compound & system & theory & remark & result \\
\hline
HF attack on SiH₂(OH)–OSiH₃ (molecular model of hydridosilsesquioxane) in water with cleavage of the Si–O bond & extra explicit waters: 3, etchant: 1 M, mechanism: associative & ωB97M-V/C-PCM//B3LYP-D4 & this method missed its lab check; in ωB97M-V/SMD it lies below a neighboring minimum, so is no barrier from that side & relative free energy of the second transition structure (H transfer) at 25 °C, with the sum of the isolated reactants set to zero 38.2 kJ/mol; free energy at 25 °C of the third activated complex (cleavage of the Si-O bond) with the separated reactants taken as zero 29.2 kJ/mol \\
Ge-H cleavage by OH⁻(aq) in GeH₃-H & extra explicit waters: 3, etchant: 1 M, mechanism: associative & LC-ωPBE-D3(BJ)/SMD//B3LYP-D4 & this method missed its lab check; no saddle was found, so a constrained structure stands in for it & ΔG‡(TS2) with respect to the separated reactants for Ge–H bond scission at 25 °C 124.5 kJ/mol \\
rupture of the Si–O linkage of SiH₃-OH by the F⁻ anion with water as solvent & extra explicit waters: 3, etchant: 1 M, mechanism: associative & ωB97M-V/C-PCM//B3LYP-D4 & this method missed its lab check; no saddle was found, so a constrained structure stands in for it & Gibbs free energy of TS2 (Si–O bond cleavage with H transfer) relative to the separated reactants at 25 °C 84.5 kJ/mol \\
aqueous cleavage of the Si-Si bond of SiH-Si at a corner of a ten-atom cage cut from silicon and capped with H, as on a (111) face (a cluster model of silicon) by F⁻ & extra explicit waters: 3, etchant: 1 M, mechanism: associative & r2SCAN-D4/SMD//B3LYP-D4 & this method missed its lab check; no saddle was found, so a constrained structure stands in for it & ΔG‡ of TS2 (Si–Si scission, 25 °C) measured from the separated reactants 109.5 kJ/mol; free energy of the Si–O bond-forming transition state TS3 relative to the isolated reactants at 25 °C 110.3 kJ/mol \\
reaction Si(GeH₃)(SiH₃)(OH)-H + F⁻ (Si-H cleavage, aqueous, SiGe cluster model) & extra explicit waters: 3, etchant: 1 M, mechanism: associative & r2SCAN-D4/SMD//B3LYP-D4 & this method missed its lab check; no saddle was found, so a constrained structure stands in for it & ΔG‡(TS2) with respect to the separated reactants for Si–H bond scission at 25 °C 72.3 kJ/mol \\
Si–O scission in Si(OH)₃-OH by HF(aq) & extra explicit waters: 3, etchant: 1 M, mechanism: associative & ωB97M-V/C-PCM//B3LYP-D4 & this method missed its lab check; in ωB97M-V/SMD it lies below a neighboring minimum, so is no barrier from that side & relative free energy of the second transition structure (H transfer) at 25 °C, with the sum of the isolated reactants set to zero 31.8 kJ/mol \\
aqueous Si(OSiH₃)₂(OH)-OH + H₃PO₄ reaction (Si–O cleavage, SiO₂ cluster model) & extra explicit waters: 3, etchant: 1 M, mechanism: associative & ωB97M-V/SMD//B3LYP-D4 & this method missed its lab check; in ωB97M-V/SMD it lies below a neighboring minimum, so is no barrier from that side & relative free energy of the second transition structure (H transfer) at 25 °C, with the sum of the isolated reactants set to zero 56.5 kJ/mol \\
the aqueous cleavage of the Si-O bond of Si(OH)3-OSiH3 (a cluster model of SiO2) by HF with acetic acid & 3 further explicit waters, etchant at 1 mol/L, its parts already together, associative path & ωB97M-V/C-PCM//B3LYP-D4 & this method missed its lab check; in ωB97M-V/SMD it lies below a neighboring minimum, so is no barrier from that side & relative free energy of the second transition structure (H transfer) at 25 °C, with the sum of the isolated reactants set to zero 31.9 kJ/mol; relative Gibbs energy of TS4 (Si-O bond breaking, 25 °C, separated reactants set to zero) 38.7 kJ/mol \\
acidic Ga–As hydrolysis (cluster: Ga(OH)₂(H₂O)-AsH₂, model for: GaAs, etchant: aq. H₃O⁺) & 1 further explicit water, etchant at 1 mol/L, hydrolysis & LC-ωPBE-D3(BJ)/SMD//B3LYP-D4 & this method missed its lab check; the vibrations don't confirm a saddle; includes the metal's uptake of water; the metal may hold too few waters; with so few waters the separated reactants lie too high, so the etchant seems too reactive & ΔG‡(TS2) with respect to the separated reactants for Ga–As bond scission at 25 °C 6.5 kJ/mol \\
Si-O acid hydrolysis of Si(NH₂)₂(OH)-OSiH₃ (SiON cluster model) by H₃O⁺(aq) & extra explicit waters: 3, etchant: 1 M, mechanism: associative & ωB97M-V/C-PCM//B3LYP-D4 & this method missed its lab check; in ωB97M-V/SMD it lies below a neighboring minimum, so is no barrier from that side & relative free energy of the second transition structure (H transfer) at 25 °C, with the sum of the isolated reactants set to zero -10.3 kJ/mol \\
aqueous cleavage of the Si-Sb bond of SiH2(OH)-SbH2 (a cluster model of antimony-doped silicon) by HF2⁻ & extra explicit waters: 3, etchant: 1 M, mechanism: associative & ωB97M-V/SMD//B3LYP-D4 & this method missed its lab check; in ωB97M-V/SMD it lies below a neighboring minimum, so is no barrier from that side & Gibbs free energy of TS2 (Si–Sb bond cleavage with H transfer) relative to the separated reactants at 25 °C 26.2 kJ/mol \\
Si–Ge scission by OH⁻(aq) in SiGe underneath its native oxide (cluster model: Si(OSiH₃)₂(GeH₃)-GeH₃) & extra explicit waters: 3, etchant: 1 M, mechanism: associative & PBE0-D3(BJ)/SMD//B3LYP-D4 & this method missed its lab check; in ωB97M-V/SMD it lies below a neighboring minimum, so is no barrier from that side & ΔG‡(TS2) with respect to the separated reactants for Si–Ge bond scission at 25 °C 4.1 kJ/mol \\
reaction of Si(OH)₃-NH₂ (SiN cluster model) with liquid water to break the Si-N bond & in neat water with 4 additional explicit waters, associative route & r2SCAN-D4/SMD//B3LYP-D4 & this method missed its lab check; in ωB97M-V/SMD it lies below a neighboring minimum, so is no barrier from that side & Gibbs free energy of TS2 (2 H transfers) relative to the separated reactants at 25 °C 20.4 kJ/mol \\
scission by HF(aq) with HCl(aq) of the Si–N bond in the Si(NHSiH₃)₃-NH₂ cluster model of SiN_x & 3 more waters included explicitly, 1 mol dm⁻³ etchant with its components already associated, proceeds associatively & r2SCAN-D4/SMD//B3LYP-D4 & this method missed its lab check; in ωB97M-V/SMD it lies below a neighboring minimum, so is no barrier from that side & relative free energy of the second transition structure (H transfer) at 25 °C, with the sum of the isolated reactants set to zero -63.6 kJ/mol \\
the aqueous cleavage of the B-O bond of B(OH)F-OSi(OH)3 (a cluster model of borosilicate glass) by F⁻ & 3 further explicit waters, etchant at 1 mol/L, associative path & ωB97M-V/C-PCM//B3LYP-D4 & this method missed its lab check; no saddle was found, so a constrained structure stands in for it & ΔG‡(TS2) with respect to the separated reactants for B–O bond scission at 25 °C 62.7 kJ/mol \\
the aqueous oxidation of the Ga-P bond of GaCl2(H2O)-PH2 (a cluster model of GaP) by H2O2 & 3 further explicit waters, etchant at 1 mol/L, multistep oxidation & ωB97M-V/SMD//B3LYP-D4 & this method missed its lab check; in ωB97M-V/SMD it lies below a neighboring minimum, so is no barrier from that side; includes the metal's uptake of water; the metal may hold too few waters & relative free energy of the second transition structure (H transfer) at 25 °C, with the sum of the isolated reactants set to zero -315.4 kJ/mol \\